First-principles data

When a neutral vacant zinc site in BaMgAu₂Zn₂ (C2/m) (24-atom cell, from the pure elements) is calculated with r²SCAN+D3(BJ)-ATM, the E_f is 0.90 eV. When a neutral vacant oxygen site (next to 1 Rh) in Ba₃Rh₂BiO₉ (P-3m1) (30-atom cell, from the pure elements) is calculated with PBEsol, the E_f is 2.09 eV. When a neutral Se vacancy (site 3 of 3) in Ga4Se3S (P-6m2) (48-atom cell, from the pure elements) is calculated with LDA (remark: doubtful: it includes the strain energy of another functional's geometry), the E_f is 2.87 eV. We ran PBEsol on neutral antisite rhodium on the yttrium sublattice in YRh₂Sn (P4/mmm) (32-atom cell, from the pure elements) and found that its E_f is 2.66 eV. We ran BEEF-vdW on a neutral vacant sulfur site (next to 2 Cd and 4 Sn) in Cd₄SnS₅ (I4/mmm) (50-atom cell, from the pure elements) (remark: doubtful: it includes the strain energy of another functional's geometry) and found that its E_f is 1.08 eV. We ran r2SCAN on neutral antisite indium on the gallium sublattice (site 3 of 3) in In₃Ga₃Al₂N₈ (Pm) (32-atom cell, from the pure elements) and found that its E_f is 1.16 eV. We ran LDA on a neutral Li interstitial in SnSi5 (Cmc21) (36-atom cell, Sn-rich) (remark: doubtful: it includes the strain energy of another functional's geometry) and found that its E_f is -0.38 eV. When a neutral vacant calcium site (site 1 of 2) in Ca₄Sn₃GeN₈ (R-3m) (32-atom cell, from the pure elements) is calculated with LDA (remark: doubtful: it includes the strain energy of another functional's geometry), the E_f is 5.63 eV. When a neutral vacant vanadium site in VMn₂Al₅ (I4/mmm) (32-atom cell, from the pure elements) is calculated with PBEsol, the E_f is 1.09 eV. When neutral antisite sulfur on the selenium sublattice (site 1 of 2) in Cd₄SSe₂Te (R3m) (32-atom cell, from the pure elements) is calculated with HSE06 (remark: doubtful: it includes the strain energy of another functional's geometry), the E_f is 0.08 eV. When a neutral vacant gallium site (site 2 of 2) in MgRh₄ZnGa₂ (P4/mmm) (32-atom cell, from the pure elements) is calculated with HSE06 (remark: doubtful: it includes the strain energy of another functional's geometry), the E_f is 4.88 eV. We ran HSE06 on the neutral gallium self-interstitial in Mg₆In₂Ga (P-62m) (27-atom cell, from the pure elements) (remark: doubtful: it includes the strain energy of another functional's geometry) and found that its E_f is 1.64 eV. We ran rVV10 on neutral antisite selenium on the sulfur sublattice (site 3 of 4) in W₃VS₄Se₄ (P3m1) (36-atom cell, from the pure elements) and found that its E_f is 0.60 eV. When a neutral O vacancy (5-fold site) in Ca2PtO4 (Cmmm) (28-atom cell, from the pure elements) is calculated with r²SCAN+D3(BJ), the E_f is 3.87 eV. We ran r²SCAN+D3(BJ) on a neutral vacant rhodium site in BaRh₂F₁₂ (P-1) (30-atom cell, from the pure elements) and found that its E_f is 10.98 eV. When neutral oxygen in an interstitial position in Pd₃AuP₈ (R-3) (24-atom cell, from the pure elements) is calculated with vdW-DF-C09 (remark: doubtful: it includes the strain energy of another functional's geometry), the E_f is -0.27 eV. We ran LAK on the neutral tellurium self-interstitial in CdGeTeO₆ (P312) (27-atom cell, from the pure elements) (remark: doubtful: it includes the strain energy of another functional's geometry) and found that its E_f is 6.13 eV. When the neutral aluminum self-interstitial in Al₃N₂As (P3m1) (48-atom cell, from the pure elements) is calculated with HSE06 (remark: doubtful: it includes the strain energy of another functional's geometry), the E_f is 2.77 eV. We ran r2SCAN on neutral carbon in an interstitial position in TaMo₇ (P4/mmm) (32-atom cell, Ta-rich) and found that its E_f is 1.17 eV. When a neutral vacant oxygen site (site 6 of 6) in CdSnO₂ (Pm) (24-atom cell, from the pure elements) is calculated with vdW-DF2, the E_f is 3.23 eV. We ran optB86b-vdW on a neutral Pb vacancy (next to 7 F) in Pb7F12Cl2 (P-6) (42-atom cell, from the pure elements) (remark: doubtful: it includes the strain energy of another functional's geometry) and found that its E_f is 6.17 eV. When neutral antisite copper on the arsenic sublattice (next to 3 Ca and 6 Cu) in CaCuAs (P31m) (27-atom cell, from the pure elements) is calculated with r2SCAN, the E_f is 2.31 eV. When neutral antisite yttrium on the indium sublattice (site 1 of 3) in Y₃In₃Ga₂N₈ (Pm) (32-atom cell, from the pure elements) is calculated with r2SCAN, the E_f is -3.11 eV. We ran PET-OMat-S (machine-learned potential) on a neutral vacant gallium site (site 2 of 3) in MgLa₂Au₃Ga₄ (P-4m2) (30-atom cell, from the pure elements) and found that its E_f is 1.35 eV. We ran rMS-RPBEl on a neutral Pt vacancy (next to 4 Ga and 8 Pt) in HfPt6Ga (P4/mmm) (32-atom cell, from the pure elements) (remark: doubtful: it includes the strain energy of another functional's geometry) and found that its E_f is 1.57 eV. We ran HSE06 on a neutral vacant aluminum site in Ga₃AlAsSb₃ (P1) (32-atom cell, from the pure elements) (remark: doubtful: it includes the strain energy of another functional's geometry) and found that its E_f is 2.99 eV. When neutral hydrogen in an interstitial position in Sc₄AsSb₃ (Cmmm) (32-atom cell, from the pure elements) is calculated with HSE06 (remark: doubtful: it includes the strain energy of another functional's geometry), the E_f is 1.06 eV. We ran rMS-RPBEl on a neutral O vacancy (site 2 of 4) in NaScAs2O7 (C2) (33-atom cell, from the pure elements) (remark: doubtful: it includes the strain energy of another functional's geometry) and found that its E_f is 1.94 eV. When a neutral vacant carbon site in CeC₃O₆H₃ (R3m) (26-atom cell, from the pure elements) is calculated with r2SCAN, the E_f is 2.08 eV. We ran HSE06 on a neutral vacant aluminum site (site 2 of 2) in Ba₂Al₃ (P-1) (30-atom cell, Ba-rich) (remark: doubtful: it includes the strain energy of another functional's geometry) and found that its E_f is 0.33 eV. When a neutral Pd vacancy in SrPdZnGa (R3m) (32-atom cell, from the pure elements) is calculated with r2SCAN, the E_f is 1.73 eV. We ran r2SCAN on a neutral vacant vanadium site in VRu₂Zn (P4/mmm) (32-atom cell, from the pure elements) and found that its E_f is 4.40 eV.